Computed values

compound & case & method & remark & ²⁷Al Fermi contact coupling A_iso [MHz] & axial part b of the aluminum-27 hyperfine interaction (A∥ = A_iso + 2b) [MHz] \\
\hline
2H-aluminum nitride & S(N)–Sc(Al) center, charge 0, spin 1/2, about Cs symmetry, nucleus: Al with 3 N at 1.85 to 1.87 Å and 1 S at 2.19 Å, 3.8 Å from the atom with the most spin & DFT-HSE06 & the isotropic part lacks core polarization & 52.8 & 3.41 \\